Calculated properties

formula; space group; theory; formation enthalpy [eV atom⁻¹]
CsLiBeBr₄; P2₁/m; r²SCAN+rVV10; -1.60
Ba₂AlMoO₆; I4/mmm; r²SCAN+U; -2.90
Rb2TaCl4F2; C2/m; r²SCAN+rVV10; -2.46
Ta₂Ni₂Ga; Cmmm; r2SCAN; -0.28